Task: estimate the PBE0-D3(BJ)//ωB97X-D3(BJ) result for the gas-phase ion-pair formation e⁻ + GeMe3(SiH3) → GeMe2(SiH3)⁺ + CH3⁻ + e⁻ (remark: not checked against measurements).
Answer: thermochemical threshold energy at 0 K 9.78 eV

Q: What does B2GP-PLYP-D3(BJ)//ωB97X-D3(BJ) give for the gas-phase dissociative electron attachment e⁻ + SnMe(OMe)2 → SnMe(OMe)⁻ + OCH3 (remark: not checked against measurements)?
A: The thermochemical threshold energy at 0 K is 1.17 eV.

Task: estimate the PBE0-D3(BJ)//ωB97X-D3(BJ) result for the gas-phase dissociative electron attachment e⁻ + Mo(iPrCp)H → Mo(iPrCp) + H⁻ (remark: not checked against measurements; a ground state's spin is unsure).
Answer: thermochemical threshold energy at 0 K 2.47 eV

Task: estimate the r2SCAN-D4//ωB97X-D3(BJ) result for electron-impact ion-pair formation from gas-phase La(NH₂) giving La⁺ + NH₂⁻ (remark: not checked against measurements; an atom's spin-orbit lowering may be too small).
Answer: thermochemical threshold energy at 0 K 8.83 eV